the reaction Al(CH3)* → Al* + CH3* on Al/Ir-terminated IrAl(110) precovered with 9.8 Al per nm² (supercell area of 1.02 nm²) was studied in harmonic transition-state theory on optB88-vdW//rev-vdW-DF2 (remark: the same calculation in rev-vdW-DF2 missed its lab check on clean surfaces' barriers; the search may have missed a lower arrangement of the layer), where its log10(k_rev/s⁻¹) at 300 °C, per site at unit coverages equals 5.8. Ge–Ge oxidation in GeH(GeH₃)₂–GeH₃ (Ge cluster model) by ClO⁻(aq) (concerted oxidation with 3 additional explicit waters, etchant concentration 1 mol L⁻¹) was studied in LC-ωPBE-D3(BJ)/SMD//B3LYP-D4 (remark: this method missed its lab check), where its Gibbs free energy of association of the separated reactants into the reactant complex at 25 °C equals 25.9 kJ mol⁻¹, its Gibbs energy of the transition state relative to the separated reactants (2 Ge-O bonds form, Ge-Ge breaks and O-Cl breaks, 25 °C) equals 150.4 kJ/mol and its Gibbs free energy of the product complex relative to the separated reactants at 25 °C equals -289.3 kJ mol⁻¹. Within HSE06-D3//r2SCAN+rVV10, NH2 adsorbed on GaAs(110), with one OH on each top Ga and one H on each top As (coverage 0.74 per nm², reacted: NH3 (with H from the surface, unbound)) (remark: not checked against measurements; the surface is metastable, as it has a lower form; other products may be lower) is found to have a reactive chemisorption energy, gas-phase reference (negative = exothermic) of -2.26 eV. Within PBEsol, Ba-substituted perovskite SrTiO₃ (4 Ba on Sr sites per 8 formula units) (one quasi-random cell, (110) film clamped to the lattice of SrRuO3, space group Cc, pseudocubic axes a ≤ b) (remark: not checked against measurements; functionals give different space groups; for one orientation of the dopants; the cell is polar, so this may be a frozen ferroelectric's response; omits the quantum motion that keeps real SrTiO3 non-polar; includes local shifts around the defects) is found to have a point-charge polarization with formal ionic charges of 17.3 μC/cm².